m-hafnia, ($\mathrm{La_{Hf}}$ + $\mathrm{Zr_{Hf}}$) complex, charge +1, spin 1, about C1 symmetry, nucleus: Hf with 7 O at 2.00 to 2.30 Å, 3.98 Å from the atom with the most spin
functional: r²SCAN on HSE06 geometries
remark: the isotropic part lacks core polarization
isotropic hyperfine coupling constant of ¹⁷⁷Hf: -9.80 MHz
dipolar ¹⁷⁷Hf hyperfine coupling constant T (A∥ = a$_{iso}$ + 2T): 0.61 MHz